DFT results

Task: estimate the PBE result for trigonal ordered In0.5Al0.25Ga0.25N (space group P3m1, no. 156) (remark: doubtful: it includes the strain energy of another functional's geometry).
Answer: energy relative to the composition-weighted average of InGaN2 and InAlN2 in their P3m1 forms 1.883 meV atom⁻¹